compound & system & theory & remark & ω_harm of the guest (3rd highest mode, frozen sheet) [cm^-1] \\
\hline
one Br atom on free-standing graphene with one O_4V_2 centre (a divacancy whose 4 rim atoms are O) & at the transition state for passing through & r2SCAN+rVV10 & bonds of the sheet break open; within the noise & 26 \\